We ran r2SCAN+rVV10 on HCl adsorbed on the clean Ir(111) surface (coverage 0.98 per nm², intact) (remark: at best metastable, as a reacted form is lower in r2SCAN+rVV10) and found that its shortest bond length between an Cl atom of the adsorbate and an Ir atom of the surface is 2.63 angstrom and its largest change in Cl–H bond distance upon adsorption is 0.014 angstrom.